Computed values

Calculations on BaInGaO4 (Imma) with MACE-MPA-0 (machine-learned potential) yield a cell volume per atom of 15.5 Å³/atom. Calculations on the (110) surface of Cu2 Ir1 Ni1 (P4mm) (film thickness 9.2 Å) with r²SCAN yield a surface energy σ of 2.36 J/m2. With HSE06, we obtain for the (10-10) surface of Ba1 La1 Te2 (R-3m) (film thickness 5.4 Å) (remark: doubtful: it includes the strain energy of another functional's geometry) a surface energy σ of 0.63 J/m2. Calculations on Pb substituting for Mg in bridgmanite (MgSiO3) (Pnma) (1 in 8) with HSE06 yield a unit cell dimension a of 4.972 Å, a unit-cell parameter b of 6.981 Å, a c-axis length of 4.865 Å, a ⟨d⟩ from the doped site to its 8 NNs of 2.426 Å and a volumetric strain based on volume per atom of 4.446 %.